Calculated properties

compound & space group & system & method & result \\
\hline
(010)-oriented PbCd$_2$ZnSe$_4$ surface & #8 & 10.6 Å thick film & N12 & VBM depth below vacuum 4.82 eV \\
Y2Pt2Pd4B & I4/mmm & neutral H interstitial, 36-atom cell & r2SCAN & max. displacement of host atoms 0.106 angstrom \\